* KRbSrCd2S4 [Cm]: DFT-HSE06 (remark: doubtful: it includes the strain energy of another functional's geometry) mixing energy relative to Rb2SrCd2S4 and K2SrCd2S4 in the C2/m structure 0.715 meV per atom